Simulation summary

formula  symmetry  case  method  remark  result
amorphous InGaZnO4 with a low mass density of 4.75 g cm⁻³  -  O atom (neighbours Ga at 1.82 Å (which has 4 O), In at 2.10 Å (5 O), In at 2.13 Å (6 O)), defect-free, quenched sample 2, 1 eV broadening, energy scale calibrated to ZnO's measured peak  r2SCAN with half a core hole  such values missed their lab check; a learned potential made the glass  onset of the O K-edge absorption (where the cross-section reaches 0.25 Mb) 531.86 eV; centroid of the O K-edge absorption (over 528 to 548 eV) 539.02 eV; peak energy of the O K-edge absorption (the only peak) 538.5 eV
the gas-phase reaction P(OEt)3 + H2O → P(OH)(OEt)2 + EtOH  -  -  CCSD(T)//PBE0-D3(BJ)  not checked against measurements; the barrier from the reactants' complex may be much higher  activation enthalpy at 298 K (one step, from separated reactants) 162.0 kJ/mol
Sc-doped wurtzite AlN with Sc on 37.5% of cation sites  -  stress-free, one quasi-random Al30Sc18N48 cell  r²SCAN  -  static permittivity perpendicular to c (at fixed strain) 9.62; static permittivity along c (at fixed strain) 13.18
an As dangling bond (backed by one As, one Ga and one In) with added OH near the interface of Al2O3 on As-terminated In0.5Ga0.5As(001)  -  0.9 Å into the In0.5Ga0.5As from interface 1, the upper As-terminated (001) face of In0.5Ga0.5As against Al2O3  HSE06  one site in one model; the passivant doesn't stay bonded at the defect; the defect moves or rebonds away from this site; this method missed its lab check  isotropic As-75 hyperfine coupling of the atom with the most spin (charge state -1) 212.6 MHz
the 180° domain wall on (010) in polar orthorhombic (Pca21) ZrO2  -  with the tetragonal pattern kept and the polar layers in register  GGA-PBEsol  not checked against measurements; the cell's two walls differ  wall energy 308.6 mJ/m²; barrier for the whole wall to move one step (with oxygen crossing the cation plane) 435.0 mJ/m²
vacancy of S beside a vacancy of S across the layer in free-standing monolayer SnS (puckered)  -  -  HSE06  such sites, shapes and spins missed their lab check  net spin moment (charge +2) 0.0 μB; net spin moment (charge +1) 1 μB; net spin moment (charge 0) 0.0 μB; net spin moment (charge -1) 1 μB; net spin moment (charge -2) 0.0 μB
hydroxylated α-cristobalite SiO2(101) with 4.9 single silanols per nm²  -  reaction O-H* + Ir(EtCp)(cod) → O-Ir(cod)* + EtCpH (first ligand exchange; cod = 1,5-cyclooctadiene), 1.63 nm² cell  ωB97M-V//r2SCAN+rVV10  not checked against measurements  adsorption energy before reaction (negative if bound) -1.02 eV; reaction energy (from the separated reactants to the separated products) 1.65 eV; reaction energy (from the separated reactants to the separated products, at the best site found) 0.84 eV; reaction energy (from the separated reactants to the adsorbed products, before desorption) 0.10 eV; desorption energy of the gaseous product 1.54 eV
initially bare Si0.5Ge0.5(100), with buckled dimers (p(2×2)), after adsorbing 3.3 HCl per nm²  -  reaction HCl(g) → HCl(surface, split or whole), 1.23 nm² cell  r2SCAN+rVV10  this method missed its lab check on metals; one random arrangement of the alloy  mean reaction energy (from zero up to this coverage) -2.56 eV; mean reaction energy (from 1.6 per nm² up to this coverage) -2.65 eV
SiHI2/PtSi(011), Si-terminated, axes b < a < c  -  -  RPBE//rev-vdW-DF2  the same calculation in rev-vdW-DF2 missed its lab check  formation energy (against HI(g), SiH4(g) and H2(g)) -1.85 eV
hexagonal SrAu5  #191  r2SCAN structure  r²SCAN  -  product ρλ of resistivity and mean free path (constant mean free path, along a) 17.2 ×10⁻¹⁶ Ω m²; product ρλ of resistivity and mean free path (constant mean free path, along c) 8.63 ×10⁻¹⁶ Ω m²; product ρλ of resistivity and mean free path (constant mean free path, from the conductivity's mean over directions) 12.9 ×10⁻¹⁶ Ω m²
monoclinic HfO2(001) between Ti3AlC(001) electrodes  -  O atom (bonded to 3 Hf at 2.06 to 2.22 Å; 3.0 Å from the defect's centre; 3.2 Å into the monoclinic HfO2(001) from the electrode's outer plane) at interstitial O (2.1 Å into the monoclinic HfO2(001) from the electrode's outer plane) in a stack  r²SCAN  one small model of the interface; includes a wider rearrangement of the stack; the stack's own moments are left out  Bader charge of O (ground state) -1.37 e; gain of electrons on the atom with a core hole (in the bands within about 1 eV of the Fermi level) 0.00
Cl substituting for Ni at the coincidence interface of Pnma NiSi(010) with Ta-terminated WC-type TaN(0001)  -  one solute atom per 1.42 nm², matched at 5:19 surface cells, rotated by 7.4°, TaN strained by 3.5% and -3%  r²SCAN  this method missed its lab check; an idealized interface, with no sites tried inside the TaN; the host has moments that may be an artifact; the conductor would break within itself first  Rice-Wang change in the work of separation per solute atom (negative if embrittling) (solute on the NiSi fracture surface) -3.95 eV; change in the work of separation per area (solute on the NiSi fracture surface) -0.44 J/m²
gaseous GaMe(NHMe)  -  name: methyl(methylamido)gallium  PBE0-D3(BJ)//ωB97X-D3(BJ)  not checked against measurements  vertical ionization energy 7.35 eV; adiabatic ionization energy 6.17 eV; vertical electron affinity 0.65 eV; adiabatic electron affinity 1.12 eV; anion vertical detachment energy 1.42 eV
non-crystalline In–Ga–Zn oxide with [In]:[Ga]:[Zn] = 2:3:1  -  O atom (bonded to 3 Ga; 2.18 Å from the defect) at interstitial H (charge -1; as a hydroxyl; nearest metals Ga at 2.3 Å, Ga at 2.4 Å, Ga at 2.5 Å, In at 2.5 Å and In at 2.8 Å)  r²SCAN  such values missed their lab check; a learned potential made the glass; it may ionize in a larger cell; metals trap two of the electrons, and in HSE06 such forms are almost never as stable as charge +1  quadrupole coupling C_Q of ¹⁷O 5.01 MHz; field-gradient asymmetry η 0.32
β-Si3N4(0001) functionalized with NH2 at 6.0/nm² and NH at 6.0/nm²  -  band of the N-H stretch of hydrogen-bonded NH bonded to two Si (mixed with the N-H stretch of weakly hydrogen-bonded NH bonded to two Si; one mode per cell) at the reacting site after the step Mo(CO)6 → Mo(CO)5* + CO, 1.5 nm² cell  GGA-PBEsol  not checked against measurements; the product may have lower forms  infrared intensity (per cell, field normal to the surface) 18 km/mol
cubic iron (Fe)  #229  in tension along [100], other stresses relaxed  GGA-PBEsol  -  magnetic moment (per 1-atom cell, at 12.5% tensile strain) 2.2 μB; magnetic moment (per 1-atom cell, at 15% tensile strain) 2.21 μB; magnetic moment (per 1-atom cell, at 16.2% tensile strain) 2.22 μB; magnetic moment (per 1-atom cell, at 17.5% tensile strain) 2.22 μB; magnetic moment (per 1-atom cell, at 18.6% tensile strain) 2.23 μB; magnetic moment (per 1-atom cell, at 20% tensile strain) 2.24 μB
bare Mo(110) slab  -  O atom (bonded to H and C, and to 2 Mo of the surface) of intact adsorbed EtOH, coverage 0.89 per nm²  PBEsol ΔSCF on r2SCAN+rVV10 geometries  -  core-level O 1s binding energy (from the Fermi level, calibrated to one measured line) 533.82 eV
orthorhombic iridium monosilicide (IrSi)  #62  V_Si–C complex, C next to 4 Ir  RPBE on rescaled r2SCAN geometries  not checked against measurements  binding energy of interstitial C to the vacancy (positive if they attract, without zero-point energy) 1.68 eV; binding energy of interstitial C to the vacancy (positive if they attract, with zero-point energy from r2SCAN) 1.70 eV
a-HfO2 on a-SiO2  -  O atom (bonded to 2 Si at 1.63 Å with an angle of 130°; 0.1 Å into the amorphous HfO2 from the interface) in a stack  HSE06  one small model of the interface  intrinsic-atomic-orbital (IAO) charge of O (ground state) -0.94 e
GaN(0001) with 0.75 ML OH and 0.25 ML H2O on the top-layer Ga atoms  -  band of the O-H stretch of hydrogen-bonded OH2 bonded to Ga (the 2nd highest in wavenumber of 5 such; one mode per cell), 1.0 nm² cell  GGA-PBEsol  not checked against measurements; the slab has an unscreened polarization field  infrared intensity (per cell, field normal to the surface) 3.9 km/mol
OH-terminated a-Al2O3 (rearranged) after substitution of F for 3.6 OH per nm²  -  removal of one surface atom as AlF3(g), 1.11 nm² cell  rev-vdW-DF2//r2SCAN+rVV10  not checked against measurements; a rebuilt layer, which a real surface needn't reach; an upper bound; one patch of a glass that a learned potential made  removal energy (at the easiest site found, with any ligands taken from the surface) 4.14 eV
reaction Ni(cyclo[C(CHCH3)CHCHCHCH])* → Ni* + cyclo[C(CHCH3)CHCHCHCH]* on Ni-terminated δ-Ni2Si(100) (axes b < a < c)  -  -  rev-vdW-DF2  this method puts whole depositions too far uphill  reaction energy (each species adsorbed separately) 0.54 eV
Cl in place of one Sc atom 4.8 Å below the Sc-terminated ScSi(010) surface  -  axes c < a < b, Cl relaxes off the site  r2SCAN+rVV10 on rescaled rev-vdW-DF2 geometries  the same calculation in rev-vdW-DF2 missed its lab check on pure metals; metastable, as a structure with a displaced host atom lies over 1 eV lower  substitution energy (Cl taken from gaseous HCl minus ½ H2, Sc returned to solid Sc) 3.83 eV
Ni(tmeda)Cl2* + AlI3* → Ni(tmeda)Cl* + AlClI3* on the Al/Ni-terminated NiAl(110) surface  -  tmeda: tetramethylethylenediamine  harmonic transition-state theory on optB88-vdW//rev-vdW-DF2  the same calculation in rev-vdW-DF2 missed its lab check on barriers; the saddle is mainly another motion than the bond's breaking; further bonds break past the saddle  log10 of the forward rate constant in s⁻¹ (200 °C, per site at unit coverages) 13.0; log10 of the forward rate constant in s⁻¹ (300 °C, per site at unit coverages) 12.9; log10 of the forward rate constant in s⁻¹ (400 °C, per site at unit coverages) 12.9